Calculated properties

compound & symmetry & theory & result & experiment \\
\hline
CuAt & F$\bar{4}$3m, no. 216 & r2SCAN+rVV10 & crystallographic density D$_{x}$ 7.64 g/cm³; E$_{compound}$ − E$_{competing}$ phases 61 meV/atom & - \\
thallium perrhenate & I4$_{1}$/amd, no. 141 & r2SCAN & crystallographic density D$_{x}$ 6.02 g/cm³; E$_{compound}$ − E$_{competing}$ phases 32 meV/atom; cohesive energy 5.13 eV per atom & TlReO4 (phase not stated): density = 6.89 g/cm³ \\